Simulation summary

At the r2SCAN level, KLiMnN₂ (C2/m) shows a magnetic moment per atom of 0.00 μB per atom.
At the r2SCAN+U+rVV10 level, Cd₃MnI₈ (R3̄m) shows a magnetic moment per atom of 0.00 μB per atom.
According to r2SCAN+rVV10, RbCdRuBr6 (C2) has a magnetic moment per atom of 0.11 μB per atom.
At the r2SCAN level, Sc5Al3 (P4/mmm) shows a magnetic moment per atom of 0.00 μB per atom.
According to r2SCAN, Co₂Ni (Immm) has a magnetic moment per atom of 1.45 μB per atom.
According to r2SCAN, Hf2VB6 (P6/mmm) has a magnetic moment per atom of 0.00 μB per atom.
According to r2SCAN+U, Tl₆NpCl₁₂ (P1̄) has a magnetic moment per atom of 0.00 μB per atom.
According to r2SCAN, Hf2Ni3 (I4/mmm) has a magnetic moment per atom of 0.00 μB per atom.
At the r2SCAN+rVV10 level, LiSrPuBr₆ (P3̄1c) shows a magnetic moment per atom of 0.56 μB per atom.
At the r2SCAN level, CuAl2Cr3S8 (R3m) shows a magnetic moment per atom of 0.00 μB per atom.
According to r2SCAN+rVV10, BiMnSn2Se5 (Cmc21) has a magnetic moment per atom of 0.45 μB per atom.
According to r2SCAN, MnPd₁₂Au₃ (P4/mmm) has a magnetic moment per atom of 0.45 μB per atom.
According to r2SCAN, Ba₄Sr₃Mg₂ (C2/m) has a magnetic moment per atom of 0.00 μB per atom.
According to r2SCAN+rVV10, Tl₂LaNpSe₄ (P2/m) has a magnetic moment per atom of 0.00 μB per atom.
According to r2SCAN, Y₃Co₂Pt (P4/mmm) has a magnetic moment per atom of 0.19 μB per atom.
At the r2SCAN level, TaCoIr (C2/m) shows a magnetic moment per atom of 0.47 μB per atom.
According to r2SCAN, Ti₆CoRh (I4/mmm) has a magnetic moment per atom of 0.00 μB per atom.
According to r2SCAN+rVV10, Rb₂CdPuSe₄ (P2/m) has a magnetic moment per atom of 0.00 μB per atom.
According to r2SCAN+rVV10, Sr₂ScBi₂ (Ibam) has a magnetic moment per atom of 0.00 μB per atom.
At the r2SCAN+U level, CdNi4O8 (R-3m) shows a magnetic moment per atom of 0.00 μB per atom.
According to r2SCAN, NaCu₃MnS₄ (P4̄3m) has a magnetic moment per atom of 0.33 μB per atom.
At the r2SCAN+U level, Mn₂(SO₃)(OH)₂ (Pnma) shows a magnetic moment per atom of 0.00 μB per atom.
According to r2SCAN, ZrV₂Mo (Immm) has a magnetic moment per atom of 0.00 μB per atom.
According to r2SCAN, NaPbPdO₄ (C2/c) has a magnetic moment per atom of 0.00 μB per atom.
According to r2SCAN+rVV10, UBr₂F (R3m) has a magnetic moment per atom of 0.75 μB per atom.
At the r2SCAN level, Fe3As (Pm-3m) shows a magnetic moment per atom of 2.16 μB per atom.
According to r2SCAN, Cr₃Mn₂N (P4₁) has a magnetic moment per atom of 0.00 μB per atom.
According to r2SCAN+rVV10, AgOsCl2F6 (Cmmm) has a magnetic moment per atom of 0.30 μB per atom.
According to r2SCAN, Sr10RhRu4O20 (I4/m) has a magnetic moment per atom of 0.26 μB per atom.
According to r2SCAN+U, ZnMn₃O(PO₄)₃ (P2₁/m) has a magnetic moment per atom of 0.20 μB per atom.
At the r2SCAN level, Mn₂CrAl (Fm3̄m) shows a magnetic moment per atom of 1.09 μB per atom.
At the r2SCAN+U+rVV10 level, CuMn₂Br₅ (Cm) shows a magnetic moment per atom of 0.00 μB per atom.